First-principles data

Compound; Theory; Density of states within about 0.4 eV of the Fermi energy [states/eV per atom]
fcc Cu; SCAN+rVV10; 0.287